CH3NCH/Mo(321) | rev-vdW-DF2 | d_min(C–Mo), adsorbate C to surface Mo 2.17 Å | d_min(N–Mo), adsorbate N to surface Mo 2.17 Å | internal C-H bond length of the adsorbate 1.10 Å | r_max(C–N), adsorbate-internal bonds 1.48 Å
CCHCHCC(ads) on β-Mo2N(001) (Mo/N-term.) | rev-vdW-DF2 | d_min(C–Mo), adsorbate C to surface Mo 2.13 Å | largest C-C bond length inside the adsorbate 1.44 Å | internal C-H bond length of the adsorbate 1.10 Å
c-[CH2CH2CH2CHCHCH] adsorbed on Mo3Si(110) with Si termination | rev-vdW-DF2 | d_min(C–Mo), adsorbate C to surface Mo 2.66 Å | d_min(C–Si), adsorbate C to surface Si 1.95 Å | largest C-C bond length inside the adsorbate 1.53 Å